Simulation summary

compound  system  method  remark  result
bare NiAl(110)  surface Ni atom (bonded to 6 Al and 4 Ni, and to O of the adsorbate; 0.2 Å below the adsorbate-free surface's top heavy atom; one of 2 alike) beside reacted H2O2 (split into 2 × OH (on Al and Ni)), coverage 1.08 per nm²  PBEsol ΔSCF on r²SCAN+rVV10 geometries  its lab check passed, but had no case like this; other products may be lower  Fermi-referenced Ni 2p3/2 XPS binding energy calibrated to a single measured peak 852.34 eV; nickel 2p3/2 core-electron binding energy shift (ΔCEBE) from the same level in the substrate -0.53 eV
clean NiSi(010) slab (Miller indices referred to the Pnma cell with b shortest)  surface Ni atom (bonded to 5 Si, and to Al of the adsorbate; 0.1 Å below the adsorbate-free surface's top heavy atom) beside reacted AlMe3 (split into C2H6Al (on Ni and Si) and CH3 (on Si)), coverage 0.89 per nm²  PBEsol ΔSCF on r²SCAN+rVV10 geometries  its lab check passed, but had no case like this; the thin slab distorts; the surface is metastable, as it has a lower form; its calibration, in a metal, may not carry over; other products may be lower  Fermi-referenced Ni 2p3/2 XPS binding energy calibrated to a single measured peak 853.10 eV